Simulation summary

| compound | symmetry | method | density of states within about 0.2 eV of the Fermi level [states/eV per atom] |
|---|---|---|---|
| tetragonal HfMoSe₅ | No. 107 | PBEsol | 0.624 |